Simulation summary

bare (110)-oriented molybdenum surface, C atom (in C2H6N; bonded to 3 H and N; one of 4 alike) of reacted Sn(NMe2)4 (split into C4H12N2Sn (on Mo) and 2 × C2H6N (on Mo)), coverage 0.89 per nm²
functional: RPBE ΔSCF on r²SCAN+rVV10 geometries
remark: not checked against measurements; other products may be lower
ΔBE(C 1s) relative to C bound to 3 H and N in TDMASn vapor after adding the pre-adsorption work function φ: -1.05 eV

amorphous SiO2 surface bearing 4.1 OH groups per nm², inhibitor layer of HCOOH (bound by HCOOH + OH* → CHO2* + H2O), 1.45 nm² cell
functional: ωB97M-V//r²SCAN+rVV10
remark: r2SCAN+rVV10 missed its lab check on layers' densities and losses; one patch of a glass that a learned potential made; the slab has a lower form
differential reaction energy per molecule between coverages of 0 and 0.7 nm⁻²: -0.05 eV
differential reaction energy per molecule between coverages of 0.7 and 1.4 nm⁻²: 0.09 eV
differential reaction energy per molecule between coverages of 1.4 and 2.1 nm⁻²: 0.32 eV
differential reaction energy per molecule between coverages of 2.1 and 2.8 nm⁻²: 0.24 eV
differential reaction energy per molecule between coverages of 2.8 and 3.4 nm⁻²: 0.32 eV

surface reaction Al(CH3)Cl_ads → Al(CH3)_ads + Cl_ads on single-crystal Rh(211)
functional: harmonic transition-state theory on r²SCAN+rVV10//rev-vdW-DF2
remark: the same calculation in rev-vdW-DF2 missed its lab check on barriers; the slab's lower magnetic state isn't used
log10(k_f/s⁻¹) at 200 °C: 10.9
log10(k_f/s⁻¹) at 300 °C: 11.2
log10(k_f/s⁻¹) at 400 °C: 11.4
log10 of the reverse rate coefficient in s⁻¹ per surface site at 300 °C, for unit coverages of the reacting species: 5.9

amorphous indium zinc oxide with an atomic In:Zn ratio of 1:5, O atom (bonded to 4 Zn; 3.19 Å from the defect) at an O vacancy (charge +2; the missing O was bonded to 4 Zn; nearest metals Zn at 1.9 Å, Zn at 2.0 Å, Zn at 2.1 Å, Zn at 2.5 Å and Zn at 2.9 Å)
functional: r2SCAN
remark: such values missed their lab check; a learned potential made the glass
¹⁷O C_Q: -3.15 MHz
asymmetry η_Q of the quadrupole coupling tensor: 0.62

interstitial Cu in a bond-switching model of normal-density amorphous SiO2, charge -1, Fermi level at mid-gap, mean over cells' lowest sites
functional: DD-PBE0 on r²SCAN geometries
remark: not checked against measurements; the glass is a bond-switching model
solution energy with a gas-phase Cu atom as reference: 2.12 eV

aqueous cleavage of the Si-H bond of Si(SiH3)(CH3)(OH)-H (a cluster model of silicon with carbon) by OH⁻, 3 further explicit waters, etchant at 1 mol/L, associative path
functional: B3LYP-D4/C-PCM
remark: this method missed its lab check
ΔG at 25 °C from the lower to the upper of the two points defining the ωB97M-V barrier: 77.9 kJ/mol

gas-phase dissociation SiMe3(CH2tBu) → SiMe3 + CH2tBu
functional: PBE0-D3(BJ)//ωB97X-D3(BJ)
remark: not checked against measurements
BDE(0 K): 3.58 eV

trigonal lithium niobate, lithium-site phosphorus
functional: HSE06
remark: a further charge may be stable
maximum stable charge state: 4 e
lowest stable defect charge state: 0.00 e

gas-phase dissociation Ag(C2H4)⁻ (in loosely held pieces) → Ag⁻ + C2H4
functional: ωB97M-V//ωB97X-D3(BJ)
remark: not checked against measurements
dissociation energy at 0 K: 0.11 eV

Sc/Cl co-substituted polar orthorhombic ZrO2, Sc at 3.12% of the cation sublattice and Cl at 1.56% of the anion sublattice, stress-free, one quasi-random Zr31ScO63Cl cell
functional: r²SCAN+rVV10
average volume per cation: 34.13 Å³
d_polar, anion average, referenced to fluorite sites: 0.297 Å

niobium carbide (Fm-3m, #225), copper diffusion via vacancies, on C's site, paired with a vacancy of C
functional: r2SCAN
remark: this method missed its lab check
extrinsic diffusion activation energy (fixed vacancy concentration): 2.69 eV

pristine (-111) facet of m-HfO2, O atom (bonded to C; 2.9 Å above the adsorbate-free surface's top heavy atom; one of 2 alike) of intact adsorbed Mo(CO)6, coverage 0.76 per nm²
functional: PBEsol ΔSCF on r²SCAN+rVV10 geometries
remark: its lab check passed, but had no case like this
BE(O 1s) relative to E_vac of the surface prior to adsorption (single-line experimental calibration): 538.21 eV
E_B(O 1s) − E_B(substrate O 1s): 2.56 eV